compound & system & functional & remark & result \\
\hline
acetic acid adsorbed on hydroxylated monoclinic HfO2(001), with 7.6 bridging OH per nm² & coverage 0.95 per nm², intact & RPA@PBEsol//r2SCAN+rVV10 & not checked against measurements; at best metastable, as a reacted form is lower in r2SCAN+rVV10 & adsorption energy E_ads (negative = exothermic) -1.16 eV \\
H2S adsorbed on chlorinated α-Al2O3(0001), with 5.1 terminal Cl and 5.1 bridging OH per nm² & coverage 0.73 per nm², intact & RPBE-D3//r2SCAN+rVV10 & not checked against measurements & adsorption energy E_ads (negative = exothermic) -0.33 eV \\
EtOH adsorbed on Si(111), with one H on each top Si atom & coverage 0.87 per nm², intact & RPA@PBEsol//r2SCAN+rVV10 & not checked against measurements & adsorption energy E_ads (negative = exothermic) -0.14 eV \\
SiF4 on the α-cristobalite SiO2(101) facet with 4.9 Si–CH3 moieties per nm² & coverage 0.61 per nm², intact & HSE06-D3//r2SCAN+rVV10 & not checked against measurements & adsorption energy E_ads (negative = exothermic) -0.24 eV \\
CH3 adsorbed on Ru(0001), with a quarter layer of O in hcp hollows (2×2) & coverage 0.99 per nm², intact & r2SCAN+rVV10 in VASP & not checked against measurements & adsorption energy E_ads (negative = exothermic) -2.02 eV \\
WCl6 adsorbed on β-Si3N4(0001) with 6.0 NH2 and 6.0 NH per nm² & coverage 0.67 per nm², intact & RPBE-D3//r2SCAN+rVV10 & not checked against measurements; its spin isn't that in which it was relaxed; the gap nearly closes, so it's sensitive to the cell and method & adsorption energy E_ads (negative = exothermic) -0.86 eV \\
Mo((CH3)3CN)2(N(CH3)2)2 adsorbed on Mo(110) precovered with 24.0 B per nm² & 1.75 nm² cell & rev-vdW-DF2 & this method missed its lab check on clean surfaces; the search may have missed a lower arrangement of the layer & E_ads (negative if bound) -3.93 eV \\